With DD-r²SCANH, we obtain for WSBr4 (P-1) a theoretical minimum direct band gap of 3.026 eV.